| compound | symmetry | system | theory | strain-induced change in total energy [meV/atom] | mean biaxial stress (tension positive) [GPa] |
|---|---|---|---|---|---|
| YBiO2I2 | P4mm, no. 99 | (001)-plane biaxial strain: +3%, cell clamped out of plane | rVV10 | 18.81 | 3.771 |